compound, symmetry, case, theory, result, measured
AgBaTeF, #129, -, r²SCAN, crystallographic density Dx 6.49 g/cm³; energy relative to competing phases -46 meV per atom; cohesion energy 4.21 eV/atom, -
CsCdSb, #198, -, r²SCAN, V/N 40.3 Å^3/atom, -
SbOBr, #12, -, r2SCAN+D4, theoretical Eg^dir 2.58 eV, -
Nb9Pd, #166, -, r2SCAN+rVV10, V/N 17.5 Å^3/atom, -
olivine-type Cd2GeO4, #62, temperature: 300, r²SCAN, "lattice contribution to the thermal conductivity at 300 K, maximized over direction (Boltzmann equation, r2SCAN functional) 4.24 W/m-K; direction-averaged phonon thermal conductivity of the isotopically pure crystal at 300 K from the Boltzmann transport equation with r2SCAN 3.55 W/m-K; four-phonon contribution to the total scattering rate of heat-carrying phonons at 300 K (BTE, r2SCAN) 8 %; Λ50 at 300 K (phonon BTE, r2SCAN) 46.7 nm", -
CaTbBiTe, #123, -, GGA-PBEsol, crystallographic density Dx 7.26 g/cm³; total DOS at the Fermi energy 0.06 per eV per atom, -
Cs2ZnTiSe4, #82, -, r2SCAN+rVV10, magnetic moment per atom 0.00 μB/atom, -
LiBe2(BO3)F2, Ccc2, -, r²SCAN, theoretical VBM–CBM gap 6.97 eV, -
ThTiBr8, #82, -, r2SCAN+rVV10, magnetic moment per atom 0.00 μB/atom, -
Bi2GeTe4, #166, -, HSE06+D3, magnetic moment per atom 0.00 μB/atom, -
Ba3AsN, #176, -, r2SCAN+rVV10, min. optical phonon freq. 31 1/cm; highest optical phonon frequency for q → 0 including the nonanalytic term 470 1/cm; summed width of the hyperbolic frequency windows 255 1/cm, -
MgAu2, I4/mmm, -, r²SCAN, V/N 17.6 Å^3/atom, -
Ta2O3(SeO4)2, #166, -, r2SCAN+rVV10, crystallographic density Dx 5.43 g/cm³; energy relative to competing phases 37 meV per atom; cohesion energy 5.32 eV/atom, -
KIn(SeO3)2, #147, -, r²SCAN, formation energy from the elements -1.26 eV/atom, -
AgBiP2S6, #149, -, HSE, formation energy from the elements -0.32 eV/atom, -
alpha-cristobalite GaPO4, -, -, r2SCAN+rVV10, formation energy from the elements -2.33 eV/atom, "GaPO4 (trigonal, P3121): formation enthalpy = -1413 kJ/mol"